Computed values

Calculations on Ag diffusion along the Σ5 (310)[001] symmetric tilt grain boundary in fcc Rh with RPBE (remark: the same calculation in r2SCAN missed its lab check; may depend on the cell's width) yield an activation energy for migration of the Ag interstitial or interstitialcy along [001] of 0.98 eV and an activation energy for migration of the Ag interstitial or interstitialcy along [1-30] of 1.13 eV. With DFT-r2SCAN, we obtain for (100) cleavage with Li replacing Cu atoms at the fracture plane in Cu (Fm-3m) (1 Li per 4 primitive in-plane unit cells (planar density 3.92 × 10¹⁴ cm⁻²), electrically neutral cell, cleaved between layers initially 1.79 Å apart, Li on the relaxed fracture surface) a work function (of the face with Li) of 3.87 eV. With ωB97M-V//ωB97X-D3(BJ), we obtain for the gas-phase dissociative ionization e⁻ + Ti(NMe2)3(O2CH) → Ti(NMe2)2(O2CH) + NMe2⁺ (rearranged) + 2 e⁻ (remark: not checked against measurements) a 0 K thermochemical threshold energy of 8.52 eV. With optB88-vdW on rev-vdW-DF2 geometries, we obtain for an ordered monolayer of C6H6O (R-OH → RO* + H*, R = phenyl, H* on a surface anion) on bare (100) surface of MgO (4.55 molecules per square nanometre, with 2 in the computational cell) (remark: not checked against measurements; protons moved, so the layer isn't quite the equation's product) a ΔE_rxn per molecule (vs uncoated surface + gas, negative if favourable) of -1.23 eV. With BEEF-vdW on rescaled rev-vdW-DF2 geometries, we obtain for H-doped Mo(110) (one substitutional dopant, site 2.1 Å below the surface) (vacancy formation included, H at the side of the vacancy) (remark: the same calculation in rev-vdW-DF2 missed its lab check on pure metals; metastable, as the impurity lies lower away from the site) a defect formation energy of substitutional H at Mo site, referenced to gaseous ½ H2 and elemental solid Mo of 2.72 eV and a solute segregation energy (zero at the corresponding site 4.4 Å deep, negative where this site is more stable) of -0.02 eV. Calculations on Ti at the Ru position in Ru1 Si1 (Pm-3m) with DFT-r2SCAN yield a Ti Bader charge of 1.17 e, a Ti magnetic moment of 1.07 Bohr magnetons, a trace of the relaxation volume tensor of 3.8 Å3, a minimum Ti-Si distance of 2.56 Å and a minimum Ti-Ru distance of 2.94 Å. Calculations on an O atom (bonded to 2 Al at 1.83 to 1.89 Å and 1 Ga at 1.91 Å; 2.5 Å from the defect's centre; 1.0 Å into the amorphous Al2O3 from the interface at the Ga face (0001) of Al0.25Ga0.75N) at an O vacancy (charge 0; 3.0 Å into the amorphous Al2O3 from the interface at the Ga face (0001) of Al0.25Ga0.75N) in a stack of Al0.25Ga0.75N(0001)–Al2O3 interface structure with r2SCAN ΔSCF on HSE06 geometries (remark: atoms' shifts narrowly missed their lab check; one small model of the interface; the glass has partly ordered) yield an oxygen 1s binding energy minus its average over the interior of the amorphous Al2O3 lacking the defect of -0.90 eV. With r2SCAN with HSE06 band edges, we obtain for interstitial C in zinc-blende ZnSe (F-43m) (in the growth that favours it most, with chemical potentials relative to the elements of 0 eV for C) (remark: a lower state may be missing; not checked against measurements) a charge-state -2 formation energy (EF at the VB maximum) of 9.93 eV.